DFT results

r2SCAN + spin-orbit coupling gives Co2CrAl (P4/mmm) a magnetic anisotropy constant K of 0.43 MJ/m³, a magnetic anisotropy ΔE of 0.041 meV per magnetic atom, an anisotropy field of 1.3 T, a magnetic hardness parameter κ of 0.90 and a theoretical limit of the magnetic energy product (BH)_max of 133 kJ/m³.
r2SCAN + spin-orbit coupling predicts that tetragonal Zn2NiCo (I4/mmm, tetragonal) has a magnetic anisotropy constant K of -0.56 MJ/m³ and a magnetic anisotropy ΔE of -0.17 meV per magnetic atom.
r2SCAN + spin-orbit coupling gives tetragonal Co2FeScC (P4/mmm, tetragonal) a magnetic anisotropy constant K of -0.28 MJ/m³ and a magnetic anisotropy ΔE of -0.033 meV per magnetic atom.
r2SCAN + spin-orbit coupling predicts that tetragonal IrNi12Ge3 (P4/mmm, tetragonal) has a magnetic anisotropy constant K of -1.71 MJ/m³ and a magnetic anisotropy ΔE of -0.32 meV per magnetic atom.
r2SCAN + spin-orbit coupling predicts that monoclinic Pt8Pd2Rh (C2/m, monoclinic) has a magnetic anisotropy constant K of 1.75 MJ/m³, a magnetic anisotropy ΔE of 1.8 meV per magnetic atom, an anisotropy field of 13 T, a magnetic hardness parameter κ of 4.51 and a theoretical limit of the magnetic energy product (BH)_max of 21 kJ/m³.
r2SCAN + spin-orbit coupling predicts that tetragonal Co2YSiP (I4mm, tetragonal) has a magnetic anisotropy constant K of -0.46 MJ/m³ and a magnetic anisotropy ΔE of -0.10 meV per magnetic atom.
r2SCAN + spin-orbit coupling predicts that tetragonal Ir9RuCo2 (P4/mmm, tetragonal) has a magnetic anisotropy constant K of 0.75 MJ/m³ and a magnetic anisotropy ΔE of 0.39 meV per magnetic atom.
r2SCAN + spin-orbit coupling gives tetragonal RuNi2V (P4/mmm, tetragonal) a magnetic anisotropy constant K of -0.029 MJ/m³ and a magnetic anisotropy ΔE of -0.0021 meV per magnetic atom.